Simulation summary

## aqueous-phase [CeO(H2O)6]2+, PBPY-7, singlet
B3LYP-D4/C-PCM with no outer waters results
Ce–O(oxo) bond distance: 1.826 Å
shortest bond distance between cerium and an aqua ligand: 2.548 Å
longest Ce–OH2 bond length: 2.571 Å